| crystal | case | functional | remark | relaxation energy (charge 0, from the geometry of charge -1) [eV] | Huang Rhys factor (charge 0, from the geometry of charge -1) | effective phonon energy (charge 0, along the 0/-1 configuration coordinate) [meV] | effective phonon energy (charge -1, along the 0/-1 configuration coordinate) [meV] |
|---|---|---|---|---|---|---|---|
| cubic Y2O3 | Ti(Y), Y site with O coordination number 6 and average bond distance 2.28 Å, supercell moment 1 μB for charge 0, 2 μB for charge -1 | HSE06 | such values missed their lab check | 1.27 | 21 | 56 | 49 |